HfSiC2 (P3m1)
functional: PBE
formation energy from the elements: -0.1 eV atom⁻¹

InBAlN3 (P2_1)
functional: PBE
formation energy from the elements: -0.8 eV atom⁻¹